Calculated properties

With r2SCAN+rVV10, we obtain for the (001) surface of orthorhombic antiperovskite Ba₃OSi (14.8 Å film) an electron affinity (EA) of 1.5 eV. With PBEsol, we obtain for a neutral O interstitial in MgAgF4 (P21/c) (24-atom cell) a D(E) averaged from about 0.4 eV below to about 0.4 eV above EF of 0.306 states/eV per atom. With r2SCAN+D3(BJ)-ATM, we obtain for the (110) surface of Mg₃Y₂ (No. 123) (5.3 Å film) a D(E) averaged from about 0.2 eV below to about 0.2 eV above EF of 0.873 states/eV per atom. With r2SCAN, we obtain for Hf₂In₅Zn₂Zr₂ (No. 6) an average volume per atom of 21 Å3/atom. With HSE06, we obtain for a Co_{Ni} center in Ni₂Ti₃Zr₂ (No. 12) (1 in 8) (remark: doubtful: it includes the strain energy of another functional's geometry) a substitutional energy of 0.5 eV. With HSE06, we obtain for Co4Pd2PtMn2 (C2/m) a calculated VBM–CBM gap of 0.0 eV. Calculations on MoCo3 (Pmmn) with WC yield a calculated VBM–CBM gap of 0.0 eV. With r2SCAN, we obtain for the (010) surface of La2PtCuGe4 (Amm2) (10.9 Å film) a D(E) averaged from about 0.2 eV below to about 0.2 eV above EF of 0.416 states/eV per atom.